DFT results

With r2SCAN with spin–orbit coupling, we obtain for LiYI<sub>4</sub> (P2/m) an energy separation of the spin-split valence bands of 0.00 meV, a VB spin-splitting coefficient α of 0.00 eV Å, an energy separation of the spin-split conduction bands of 0.00 meV and a conduction-band spin-splitting coefficient α of 0.00 eV Å.
With r2SCAN, we obtain for La<sub>3</sub>Cu<sub>4</sub>Ge<sub>2</sub> (C2/m) an enthalpy of formation of -0.52 eV atom⁻¹.
Calculations on Ti5Pt4Zn (P4/mmm) with r2SCAN yield an enthalpy of formation of -0.84 eV atom⁻¹.
With r2SCAN+rVV10, we obtain for ordered Zr<sub>0.75</sub>Ti<sub>0.25</sub>Se<sub>2</sub> (R-3m) a mean atoms-in-molecules (AIM) basin volume for Zr of 13.2 Å3, a mean atoms-in-molecules (AIM) basin volume for Ti of 9.8 Å3 and a mean atoms-in-molecules (AIM) basin volume for Se of 32.1 Å3.